DFT results

Formula  Symmetry  Functional  Refractive index n (λ → ∞)  High-frequency dielectric constant  n(589 nm)  Long-wavelength Δn  Birefringence value (Δn) at λ = 589 nm  Direct absorption onset at α = 1 μm⁻¹ [eV]
titanium nitride fluoride  Pmmn  r2SCAN+rVV10 shifted to the HSE06 gap  2.66  7.09  2.86  0.917  1.364  1.71